First-principles data

cubic Ca₄IrGa₁₂ (Im3̄m) by r²SCAN => electrons per atom (filled shells, Ir 5d) 8.1, band centre from the Fermi level (filled shells, Ir 5d) -2.82 eV, electrons per atom (filled shells, Ga 4s) 1.3, band centre from the Fermi level (filled shells, Ga 4s) -5.87 eV, electrons per atom (filled shells, Ga 4p) 2.2, band centre from the Fermi level (filled shells, Ga 4p) -2.94 eV
tetragonal La₂Pt₄Zn₃Ge (P4̄m2) by r²SCAN => mean Bader basin volume (La) 21.3 Å³, mean Bader basin volume (Pt) 24.1 Å³, mean Bader basin volume (Zn) 13.1 Å³, mean Bader basin volume (Ge) 16.4 Å³
monoclinic Ba₂GaGeAs (P2₁/m) by r2SCAN+rVV10 => interband ε2 (0.5 eV) 1.8, interband ε2 (0.75 eV) 12, interband ε2 (1 eV) 16, interband ε2 (1.25 eV) 12, interband ε2 (1.5 eV) 9.4, interband ε2 (2 eV) 10
PdPtCu (I4mm) by r²SCAN => states at the Fermi level 1.15 per eV per atom
BaCrCuAs2 (I-4m2) by r²SCAN => site moments (Cr) 3.07 μB, site moments (Cu) -0.07 μB, site moments (As) -0.15 μB
monoclinic Fe(SeO₃)₂ (P2₁/c) by r2SCAN+U shifted to the HSE06 gap => theoretical onset above band gap 0.24 eV, onset of direct absorption at 10 per μm 1.44 eV, direct absorption at 589 nm 16 per μm, efficiency of an ideal solar cell 0.5 μm thick by direct absorption 26.0 %
triclinic C₁₆H₉ClO₄ (P1̄) by r2SCAN+rVV10 => distance to the next valence band 0.09 eV
tetragonal WCr₂Ga (P4/mmm) by r²SCAN => volume 13.7 Å³ per atom
orthorhombic manganese oxyhydroxide (Pnma) by r2SCAN+U => nearest neighbours (O–H) 1.01 Å, nearest neighbours (Mn–O) 1.90 Å
Cs2Cu2TiS4 (P42/mcm) by r2SCAN+rVV10 => energy of formation -1.27 eV per atom
monoclinic KLiPbSe₂ (C2/m) by r2SCAN+rVV10 shifted to the HSE06 gap => refractive index at 589 nm (at 47° from c) 2.59, refractive index at 589 nm (along b) 2.60, refractive index at 589 nm (at 40° from a) 2.75
orthorhombic SrLaAgTe₃ (Cmcm) by r2SCAN+rVV10 => mean Bader charge (Ag) -0.02 e, mean Bader charge (Sr) 1.51 e, mean Bader charge (La) 1.73 e, mean Bader charge (Te) -1.07 e
triclinic NiAsO₃ (P1) by r2SCAN+U => electrons per atom (filled shells, O 2p) 5.0, band centre from the valence band top (filled shells, O 2p) -3.53 eV
Sr4CaMg2 (R-3m) by r²SCAN => interband ε2 (0.5 eV) 76, interband ε2 (0.75 eV) 37, interband ε2 (1 eV) 22, interband ε2 (1.25 eV) 14, interband ε2 (1.5 eV) 9.6, interband ε2 (2 eV) 5.1
rhombohedral YbPu(BO₃)₂ (R3̄) by r2SCAN+U => energy of formation -3.22 eV per atom
tetragonal V₂Fe₂Au (P4/mbm) by r²SCAN => states at the Fermi level 0.68 per eV per atom